First-principles data

Compound  Symmetry  Case  Method  Remark  Result
an extra Ga atom in amorphous TaC  -  relaxed from the largest voids, mean over sites  RPBE on r²SCAN geometries  not checked against measurements; a learned potential made the glass; the glass settled further at some sites; an estimate, as the glass settled further at some sites  incorporation energy with respect to bulk Ga 0.54 eV
cubic Au  No. 225  Sc on a lattice site (Sc_Au)  PBEsol on r²SCAN geometries  not checked against measurements  heat of solution of Sc from bulk scandium -2.67 eV
Pt(CH2CHCH2)2 adsorbed on Si-terminated PtSi(011) (b < a < c) precovered with 5.7 I nm⁻²  -  slab area 1.58 × 10⁻¹⁴ cm² per cell  r²SCAN+rVV10//rev-vdW-DF2  a rough estimate, and no saddle  barrier to passage of the molecule through the surface layer, measured from the gas phase 0.99 eV
model 4 of the polar SiO2/4H-SiC interfaces  -  C atom (bonded to 1 F at 1.39 Å and 3 C at 1.55 to 1.64 Å; bonded to the added F; 1.0 Å into the 4H-SiC from the interface at the Si face (0001) of 4H-SiC) at a regular C-C bond with added 2 F (charge 0; 0.4 Å into the 4H-SiC from the interface at the Si face (0001) of 4H-SiC) in a stack  r²SCAN ΔSCF on HSE06 geometries  atoms' shifts narrowly missed their lab check; one small model of the interface; a bond of the stack has broken; the named bond stays whole, and another breaks  C 1s core-level shift relative to the mean binding energy inside defect-free 4H-SiC 4.61 eV
bixbyite In2O3  Ia-3  B on In's site, C2-symmetric In site, charge +3, 1 unpaired electron, B relaxed off the site  DFT-PBEsol  rough, as an atom is too loosely held to be harmonic  B–O stretching force constant for the nearest O among the neighbors of B and of its initial site 14.6 eV/Å²; spring constant for stretching between boron and the 2nd closest oxygen atom adjacent to it or to its initial position 9.1 eV/Å²; k_stretch(B–O) for the 3rd closest O to B among those adjacent to it or to its initial site 7.3 eV/Å²; stretching constant k(B–O) for the 4th nearest O among atoms neighboring B or its starting site 3.9 eV/Å²; stretching constant k(B–O) for the 5th nearest O among atoms neighboring B or its starting site 2.3 eV/Å²; stretching constant k(B–O) for the 6th nearest O among atoms neighboring B or its starting site 0.0 eV/Å²
2H-WSe2  No. 194  P-Re pair (P_Se–Re_W), 2H polytype, at the measured lattice, charge 0, atom: Se with 1 Re at 2.51 Å, 2 W at 2.52 to 2.53 Å and 1 P at 3.22 Å, 2.5 Å from the defect  DFT (r2SCAN)  -  ground-state partial charge on selenium from Bader analysis -0.45 e; shift in the QTAIM atomic charge of Se from its value in the defect-free crystal 0.09 e
reaction RuCl2(CO)3* → RuCl(CO)3* + Cl* on Ru/Si-terminated CsCl-type RuSi(110) precovered with 5.1 Cl per nm²  -  slab area 0.97 × 10⁻¹⁴ cm² per cell  rev-vdW-DF2  this method missed its lab check on clean surfaces' barriers; the surface itself rearranges; the layer rearranges into a higher form than its reference, and a lower one may exist  saddle-point energy with respect to the gaseous reactant -1.79 eV; change in transition-state energy from the clean surface, with both energies relative to the gas 1.09 eV
second transition state in the aqueous cleavage of the Si-O bond of Si(OSiH3)2(OH)-OH (a cluster model of SiO2) by HO2⁻ (keeping its O-O bond)  -  3 further explicit waters, etchant at 1 mol/L, associative path; at this point: H transfer  ωB97M-V/SMD//B3LYP-D4  -  Si-O WBO (bond to leaving group) 0.39; q_IAO(central Si) 1.86 e; net atomic charge of the leaving O from IAO population analysis -0.76 e
reaction Al(dmap)(CH3)* → Al(CH3)* + dmap* on Al/Cu-terminated η2-CuAl(001) (axes b < c < a)  -  dmap: 1-dimethylamino-2-propoxide  harmonic transition-state theory on RPBE//rev-vdW-DF2  DFT didn't follow the whole path  log10(kf/s⁻¹) at 200 °C 4.2; log10(kf/s⁻¹) at 300 °C 5.8; log10(kf/s⁻¹) at 400 °C 6.9; log10 kb (s⁻¹ per site, unit coverages) at 300 °C 7.3
zinc-blende GaP  No. 216  interstitial C (C_i), most stable configuration on the diffusion path  DFT (r2SCAN)  not checked against measurements  V_rel (q = +2, EF = VBM) 15.3 Å^3; relaxation volume in charge state +2 with the Fermi level at the conduction band minimum 9.1 Å^3
amorphous Ga-Zn oxide (Ga:Zn = 1:1)  -  O atom (bonded to 2 Ga and 1 Zn; 3.04 Å from the defect) at interstitial H (charge -1; as H on metal; nearest metals Zn at 1.6 Å, Zn at 1.8 Å, Ga at 3.1 Å, Ga at 3.2 Å and Zn at 3.3 Å)  DFT (r2SCAN)  not checked against measurements; a learned potential made the glass; usually not the lowest form at this charge; without the cell's charged background, about 0.2 eV higher per unit of positive charge; with the core hole its sign may differ  initial-state oxygen 1s core-electron binding energy minus its mean value in the film without defects -0.46 eV; change in the atom's initial-state O 1s binding energy on introducing the defect -0.09 eV
diffusive transport of silver along the Σ3[1-10](112) symmetric tilt GB in rhodium (fcc)  -  -  DFT (r2SCAN)  this method missed its lab check  vacancy-mediated migration barrier of substitutional Ag on Rh sites along [1-10], as an Ag–vacancy pair 1.25 eV; vacancy-mediated migration barrier of substitutional Ag on Rh sites along [11-1], as an Ag–vacancy pair 1.46 eV; diffusion barrier of the Ag interstitial or interstitialcy along [1-10] 1.06 eV; diffusion barrier of the Ag interstitial or interstitialcy along [11-1] 1.11 eV
ZrCp(NMe2)3 adsorbed on amorphous Al2O3 with 7.2 F per nm²  -  intact molecule, surface coverage 0.45 nm^-2  r²SCAN+rVV10  one small patch, and a learned potential made the glass; the surface is metastable, as it has a lower form; a bond of the surface opens  net charge of the adsorbed species by Bader partitioning 0.10 e; adsorbate-induced shift of the vacuum level -1.08 eV
unsupported 8-cation-layer ZrO2 (112) slab cleaved from the tetragonal P42/nmc phase  -  indices based on a 3.6 × 3.6 × 5.2 Å unit cell, bare surfaces  HSE06 on r²SCAN+rVV10 geometries  this method missed its lab check; it may have no barrier to the lower form; only metastable; the k-mesh can miss a band edge  bulk-referenced ionization potential (average of the two surfaces) 7.79 eV
N dangling bond (backed by two Si) with S in place of the N near the interface of SiO2 on Si3N4  -  d_int = 4.4 Å (in a-Si3N4, from interface #1)  DFT (r2SCAN)  one site in one model; shallow levels aren't counted  only stable charge state within the gap of amorphous Si3N4 0.00 e
hydroxylated (-111) surface of monoclinic HfO2 (2.3 terminal OH/nm², 2.3 bridging OH/nm², 2.3 H2O/nm²)  -  surface O atom (bonded to H and Hf, and to Zr of the adsorbate; 0.1 Å below the adsorbate-free surface's top heavy atom; one of 2 alike) beside the adsorbed product of the step O-H* + ZrCp(NMe2)3 → O-Zr(C5H5)(NMe2)2* + HNMe2, θ = 0.76 nm⁻²  PBEsol ΔSCF on r²SCAN+rVV10 geometries  its lab check passed, but had no case like this; the product may have lower forms  O 1s BE (vs. E_vac of the adsorbate-free surface, one-point calibration to experiment) 535.78 eV; O 1s core-level shift with respect to the substrate line 0.90 eV
tetragonal HfSiO4  No. 141  O-site N (N_O)  G0W0 from r²SCAN + r²SCAN relaxation energies  an unsure finite-size correction; the carriers may be the host's own; a charge may not be stable; the host's gap may be too narrow; not converged with the cell's size; not checked against measurements  (5+/4+) level relative to the valence band maximum 0.52 eV
third transition state in the aqueous oxidation of the Ge-Si bond of Ge(SiH3)(OH)2-SiH3 (a cluster model of SiGe) by HO2⁻  -  2 further explicit waters, etchant at 1 mol/L, multistep oxidation; at this point: Ge-O forms and O-O breaks  ωB97M-V/SMD//B3LYP-D4  -  Ge-Si WBO (bond to leaving group) 0.37; q_IAO(central Ge) 0.60 e; net atomic charge of the leaving Si from IAO population analysis 0.84 e; Wiberg index of the developing Ge···O bond 0.15
cubic ZrN  No. 225  isotropic in-plane tensile strain, (110) orientation, out-of-plane lattice spacing optimized  DFT (r2SCAN)  -  change in volume when biaxially strained by 0.8% 1.0 %; change in volume when biaxially strained by 2% 2.6 %; change in volume when biaxially strained by 4% 5.4 %; change in volume when biaxially strained by 6% 8.5 %; change in volume when biaxially strained by 8% 11.6 %
amorphous In-Ga-Zn oxide (In:Ga:Zn = 3:2:1)  -  O atom (bonded to 1 In and 2 Ga at 1.82 to 2.10 Å), defect-free, quenched sample 4  LAK on r²SCAN geometries  such values missed their lab check; a learned potential made the glass  ¹⁷O QCC (C_Q) 4.59 MHz
amorphous In-Ga-Zn oxide (In:Ga:Zn = 1:4:1)  -  In atom (neighbours O at 2.13, 2.16, 2.20, 2.21, 2.21 and 2.25 Å; nearest metal Zn at 3.03 Å; 6.15 Å from the defect) at an O vacancy holding one H (charge 0; as H on metal; the missing O was bonded to 1 In and 2 Ga; nearest metals Ga at 1.7 Å, Ga at 2.1 Å, In at 3.0 Å, Ga at 3.2 Å and Ga at 3.3 Å)  LAK on r²SCAN geometries  a learned potential made the glass; it may ionize in a larger cell; this form is never the stable one in HSE06  s-projected atomic spin population (PAW sphere) 0.004 electrons; p-projected spin density integrated over the atomic PAW sphere 0.001 electrons; d contribution to the atomic spin moment inside the PAW sphere 0.000 electrons
tetragonal ordered Mg0.5Zn0.5Se  No. 115  interstitial H (H_i), atomically ordered alloy, each species in equilibrium with its pure elemental phase  hybrid DFT (HSE06)  a lower state may be missing; not checked against measurements  ΔHf (EF = E_VBM + Eg/2) 1.17 eV; favored charge state for the Fermi level at the gap center 1 e; ΔEf(q = +1) with the Fermi energy at the VBM -0.30 eV; ΔEf(q = -1) with the Fermi energy at the VBM 3.40 eV
near-interface oxygen vacancy in a-Al2O3/a-SiO2  -  5.2 Å into the amorphous Al2O3 from interface 1, total charge 0, reaction: among the atoms of the O vacancy + H2, a step that breaks Al-O, Al-H, Al-H, Al-O, Al-H and Al-O and forms Al-O, Al-O, Al-O and Al-H  r²SCAN+rVV10  one path at one site in one model; the products have a lower arrangement; the end differs between HSE06 and r2SCAN; not checked against measurements  reaction energy ΔEr (EFS − EIS) 0.62 eV
cubic BN  No. 216  B-site Cr (Cr_B), charge -1, spin 2, about Cs symmetry, nucleus: Cr with 4 N at 1.84 to 1.87 Å, part of the defect and with the most spin  hybrid DFT (HSE06)  transition-metal guests' couplings missed their lab check; the orbital term is left out, and may be large  ⁵³Cr isotropic HFCC a_iso 15.7 MHz; chromium-53 anisotropic hyperfine coupling T (A∥ = a_iso + 2T) 6.75 MHz